Calculated properties

## NiCoY2Ge4 (space group Amm2)
r²SCAN results
bare plasma frequency ω_pl: 4.47 eV
Fermi velocity v_F (rms): 5.55 ×10⁵ m/s
ρλ: 14.2 ×10⁻¹⁶ Ω m²
ω_p,min: 2.68 eV
ħω_p (max): 5.30 eV
electrical resistivity times electron mean free path (ρ·λ) for transport along the best axis: 9.98 ×10⁻¹⁶ Ω m²

## bcc Sb, Mössbauer signal from 121Sb nuclei
r2SCAN+rVV10 results
Sb isomer shift relative to InSb: -3.86 mm/s
Mössbauer quadrupole coupling of antimony: 0.00 mm/s